Q: What does r²SCAN+rVV10 shifted to the HSE06 gap give for C₂₆H₂₂Br₂N₂O₄ [P1̄, No. 2]?
A: The 589 nm refractive index for polarization 34° off the c-axis is 1.54, the 589 nm refractive index along an indicatrix axis inclined at 44° to a is 1.91 and the n(589 nm) at 38° from the b axis is 2.07.